When tetragonal La3N3Zn (space group P4/mmm) is calculated with vdW-DF, the cell volume per atom is 19 Å3/atom.